First-principles data

MACE-MPA-0 (machine-learned potential) predicts that a (010)-oriented LaN2 surface (space group #15) (8.2 Å thin film) has a surface energy γ of 0.84 J m-2. HISS gives a (010)-oriented Sn2Ni surface (space group #62) (8.0 Å thin film) (remark: doubtful: it includes the strain energy of another functional's geometry) a surface energy γ of 0.87 J m-2. DFT-PBEsol gives a (100)-oriented indium bismuthide surface (space group #129) (7.3 Å thin film) a surface energy γ of 0.47 J m-2. MACE-MPA-0 (machine-learned potential) predicts that a (0001)-oriented chrome carbide surface (space group #167) (9.1 Å thin film) has a surface energy γ of 3.03 J m-2. HISS+SOC predicts that a (001)-oriented InIrO4 surface (space group #13) (7.9 Å thin film) (remark: doubtful: it includes the strain energy of another functional's geometry) has a surface energy γ of 1.50 J m-2. DFT (r2SCAN) predicts that a (010)-oriented Pd3Ti2 surface (space group #63) (4.7 Å thin film) has a surface energy γ of 1.65 J m-2. PET-MAD-S 1.6 (machine-learned potential) predicts that a (100)-oriented Al4Nb2La surface (space group #139) (3.5 Å thin film) has a surface energy γ of 1.75 J m-2. vdW-DF3-opt2 gives a (101)-oriented Pd2RuSc3 surface (space group #123) (9.2 Å thin film) (remark: doubtful: it includes the strain energy of another functional's geometry) a surface energy γ of 2.04 J m-2. DFT (r2SCAN) predicts that the (010) surface of Pt5Al (space group Cmmm) (11.7 Å film) has a surface energy γ of 1.83 J m-2. DFT-PBEsol predicts that the (11-20) surface of NiTe (space group R3m) (15.5 Å film) has a surface energy γ of 0.66 J m-2. DFT (r2SCAN) predicts that a (001)-oriented eta-Sn4Au surface (space group #68) (6.5 Å thin film) has a surface energy γ of 0.43 J m-2. hybrid DFT (HSE06) gives the (010) surface of Hf2Nb2CN2 (space group Imm2) (11.1 Å film) (remark: doubtful: it includes the strain energy of another functional's geometry) a surface energy γ of 1.78 J m-2. SCAN+rVV10 gives a (11-20)-oriented SrSbAsO6 surface (space group #149) (7.7 Å thin film) (remark: doubtful: it includes the strain energy of another functional's geometry) a surface energy γ of 1.33 J m-2. DFT-PBEsol predicts that a (100)-oriented Ge2C surface (space group #119) (3.5 Å thin film) has a surface energy γ of 1.09 J m-2. PET-OMat-S (machine-learned potential) gives a (010)-oriented Mo2Ta2C3 surface (space group #12) (6.2 Å thin film) a surface energy γ of 2.87 J m-2. DFT (r2SCAN) predicts that a (100)-oriented Rh3RuHf4 surface (space group #139) (6.8 Å thin film) has a surface energy γ of 1.82 J m-2. MACE-MPA-0 (machine-learned potential) predicts that the (100) surface of NbPt6Ni2 (space group C2/m) (16.5 Å film) has a surface energy γ of 1.83 J m-2. DFT-PBEsol predicts that a (010)-oriented ZnRb2Ge surface (space group #63) (11.8 Å thin film) has a surface energy γ of 0.44 J m-2. SevenNet-l3i5 (machine-learned potential) predicts that a (10-11)-oriented aluminum diboride surface (space group #191) (6.1 Å thin film) has a surface energy γ of 1.53 J m-2. DFT-PBEsol predicts that a (100)-oriented AlGa4In surface (space group #12) (6.8 Å thin film) has a surface energy γ of 0.51 J m-2. HISS gives a (110)-oriented Sn4Zn2Sr3 surface (space group #12) (8.7 Å thin film) (remark: doubtful: it includes the strain energy of another functional's geometry) a surface energy γ of 0.62 J m-2. DFT-PBEsol predicts that a (10-10)-oriented In3AuCa3Ge2 surface (space group #189) (19.0 Å thin film) has a surface energy γ of 0.88 J m-2. PET-MAD-S 1.6 (machine-learned potential) gives a (100)-oriented Ga3IrCa surface (space group #107) (6.3 Å thin film) (remark: doubtful: the cell's symmetry or starting geometry may have kept it from a lower structure) a surface energy γ of 1.06 J m-2. hybrid DFT (HSE06) gives a (100)-oriented AuNaSe2 surface (space group #14) (13.6 Å thin film) a surface energy γ of 0.25 J m-2. MACE-MPA-0 (machine-learned potential) gives a (100)-oriented Mn2V6Ti surface (space group #12) (8.8 Å thin film) a surface energy γ of 2.82 J m-2. DFT (LDA) predicts that a (100)-oriented TcSrO3 surface (space group #12) (18.2 Å thin film) (remark: doubtful: it includes the strain energy of another functional's geometry) has a surface energy γ of 0.63 J m-2. PET-OMat-S (machine-learned potential) predicts that a (0001)-oriented Ni3Co4 surface (space group #176) (7.9 Å thin film) has a surface energy γ of 2.06 J m-2. SevenNet-l3i5+D3(BJ) (machine-learned potential) predicts that a (111)-oriented vacancy-ordered double perovskite rubidium hexachlorozirconate surface (17.5 Å thin film) has a surface energy γ of 0.15 J m-2. hybrid DFT (HSE06) predicts that the (100) surface of KNaMoO2F4 (space group P4/nmm) (6.0 Å film) has a surface energy γ of 0.15 J m-2. hybrid DFT (HSE06) gives a (100)-oriented CoHfSi2 surface (space group #63) (9.3 Å thin film) (remark: doubtful: it includes the strain energy of another functional's geometry) a surface energy γ of 2.09 J m-2. HISS predicts that a (100)-oriented In5Ag4 surface (space group #12) (5.0 Å thin film) (remark: doubtful: it includes the strain energy of another functional's geometry) has a surface energy γ of 0.61 J m-2. DFT (LDA) predicts that the (010) surface of MgSnZn2O4 (space group Cm) (5.0 Å film) (remark: doubtful: it includes the strain energy of another functional's geometry) has a surface energy γ of 0.74 J m-2.